First-principles data

[r2SCAN+rVV10] Cl6 Cs1 K1 Np1 (P-31c, no. 163): volume per atom = 33.9 A^3/atom
[r²SCAN] As1 N1 Ni1 Sr2 (P4/mmm, no. 123): volume per atom = 21.0 A^3/atom